the study of a defect (r2SCAN, along one configuration coordinate) gives a Hf dopant on a Nb site in orthorhombic YNbO$_{2}$(SeO$_{3}$)$_{2}$ (Cmce) a width of the defect's emission band at half its height, at 300 K of 0.71 eV and a defect's Huang-Rhys factor of 21.1. DFT-r2SCAN gives V$_{2}$GaN MAX phase(10$\bar{1}$0) surface a work function of 3.92 eV. DFT-r2SCAN predicts that tetragonal Zr$_{3}$As (P4$_{2}$/n) has a bulk modulus of 124 GPa. DFT-HSE06 gives monoclinic Na$_{2}$AlRhO$_{4}$ (C2/m) a calculated least direct gap of 3.68 eV.